Formula, Symmetry, Case, Functional, Remark, Ionization potential [eV]
K₂MnHgCl₆(110) slab, P1̄, 10.8 Å film, DFT-r2SCAN, not the ground state, 6.4
BaMgSi, Pnma, "(010) surface, 9.5 Å film", DFT-r2SCAN, -, 2.9
Ca₂MgS₃(100) slab, Immm, 11.6 Å film, DFT-PBEsol, -, 4.6
orthorhombic CaPbO₃(100) slab, -, 11.8 Å film, DFT-PBEsol, -, 6.2
Ga₅P₄Sb(010) slab, Cm, 7.9 Å film, mBEEF, -, 5.6
AgBi2S3Cl, P21/m, "(010) surface, 6.0 Å film", HSE06@PBE, -, 6.1
Y₂CN₂O₂(112̄0) slab, P3̄m1, 3.7 Å film, DFT-r2SCAN, -, 5.4
AgF2H, R-3m, "(11-20) surface, 9.2 Å film", DFT-r2SCAN, -, 6.0